Calculated properties

## FeSi2 (iron disilicide) (Fm-3m, No. 225)
PBEsol+DMFT results
largest screened d-shell local moment in the paramagnetic phase: 0.289 μB
largest unscreened (instantaneous) d-shell local moment: 1.602 μB
mass enhancement factor: 1.333

## Rb2RhF6 (P-3m1), (11-20) surface, 8.8 Å film
PBEsol+DMFT results
largest screened d-shell local moment in the paramagnetic phase: 0.901 μB
largest unscreened (instantaneous) d-shell local moment: 1.355 μB
mass enhancement factor: 1.001

## Ti5CrRh4 (P4/mmm, No. 123), (110) surface plane, thickness t = 4.2 Å
PBEsol+DMFT results
largest screened d-shell local moment in the paramagnetic phase: 0.689 μB
largest unscreened (instantaneous) d-shell local moment: 2.182 μB
mass enhancement factor: 1.283

## La4AgPdNi6As8 (I-42m, No. 121)
PBEsol+DMFT results
largest screened d-shell local moment in the paramagnetic phase: 0.128 μB
largest unscreened (instantaneous) d-shell local moment: 0.997 μB
mass enhancement factor: 1.265

## AgCu3Ni2Sn2 (R-3m, No. 166), (11-20) surface plane, thickness t = 6.4 Å
PBEsol+DMFT results
largest screened d-shell local moment in the paramagnetic phase: 0.095 μB
largest unscreened (instantaneous) d-shell local moment: 0.949 μB
mass enhancement factor: 1.271

## Mg2Ti3AlS8 (R-3m, No. 166)
PBEsol+DMFT results
largest screened d-shell local moment in the paramagnetic phase: 0.659 μB
largest unscreened (instantaneous) d-shell local moment: 1.534 μB

## CrAlSe3 (Cmc21, No. 36), neutral Cr self-interstitial (Cr_i), cell size N_atoms = 30
PBEsol+DMFT results
largest screened d-shell local moment in the paramagnetic phase: 4.598 μB
largest unscreened (instantaneous) d-shell local moment: 4.643 μB

## Ti5S4 (I4/m, No. 87), (110) surface plane, thickness t = 13.2 Å
PBEsol+DMFT results
largest screened d-shell local moment in the paramagnetic phase: 0.266 μB
largest unscreened (instantaneous) d-shell local moment: 1.656 μB
mass enhancement factor: 1.252

## Y2MnS4 (I41/amd, No. 141), La substitutional on Y (La_Y), 1 out of 8
PBEsol+DMFT results
largest screened d-shell local moment in the paramagnetic phase: 4.791 μB
largest unscreened (instantaneous) d-shell local moment: 4.813 μB

## Ba2LaRuO6 (P-1, No. 2), Mg substitutional on La (Mg_La), 1 out of 4
PBEsol+DMFT results
remark: not the ground state
largest screened d-shell local moment in the paramagnetic phase: 2.240 μB
largest unscreened (instantaneous) d-shell local moment: 2.596 μB

## MgZnRhO4 (Imma, No. 74)
PBEsol+DMFT results
largest screened d-shell local moment in the paramagnetic phase: 0.746 μB
largest unscreened (instantaneous) d-shell local moment: 1.391 μB

## TiCoP (Pnma), (001) surface, 6.8 Å film
PBEsol+DMFT results
largest screened d-shell local moment in the paramagnetic phase: 0.318 μB
largest unscreened (instantaneous) d-shell local moment: 1.655 μB
mass enhancement factor: 1.316